Calculated properties

Sc2GaO4 (scandium gallium oxide) (P2_1/c) was studied in r2SCAN, where its density ρ equals 4.12 g/cm^3, its E_hull (compound itself excluded from the hull) equals 57 meV per atom and its cohesive energy (E_coh) equals 6.38 eV/atom.

ZrRuF8 (P-1) was studied in r²SCAN+rVV10, where its computed band gap equals 0.71 eV.

Within r²SCAN+rVV10, Mg3AgSb3 (magnesium silver antimonide) (P2_1) is found to have a magnetic moment of 0.00 μB per atom.

the Mn-Pd-Zn compound MnPd2Zn (Pmma) was studied in r2SCAN, where its site magnetic moment (max.) equals 4.10 Bohr magnetons, its net magnetization equals 0.00 T, its magnitude of the spin polarisation of the Fermi-level density of states equals 0.00 % and its lowest energy among non-FM spin configurations, referenced to FM equals -25 meV per magnetic atom.

Within r²SCAN+rVV10, YAgTa2Te6 (yttrium silver tantalum telluride) (P-1) is found to have a density ρ of 7.91 g/cm^3, an E_hull (compound itself excluded from the hull) of 48 meV per atom, a cohesive energy (E_coh) of 4.56 eV/atom and a N(EF) of 0.35 per eV per atom.

As2 Ge1 Pd1 (P2_12_12_1) was studied in r²SCAN+rVV10, where its E_f equals -0.26 eV/atom.

Th2Tc3Co (C2/m) (double counting: fixed, kelvin: 600) was studied in PBEsol+DMFT at 600 K with a fixed double counting, paramagnetic, where its DMFT-calculated electronic gap of the paramagnet equals 0.0 eV, its DMFT quasiparticle mass enhancement m*/mb equals 1.40, its DMFT Sommerfeld coefficient Cel/T per formula unit equals 26.9 mJ/(mol K²), its largest long-lived local moment of the paramagnet along a single axis from dynamical mean-field theory equals 0.50 Bohr magnetons and its largest equal-time local moment along one axis in DMFT equals 1.74 Bohr magnetons.

Within r²SCAN+rVV10, Bi2Sn2O5 (bismuth tin oxide) (P2_1) is found to have an E_f of -1.50 eV/atom.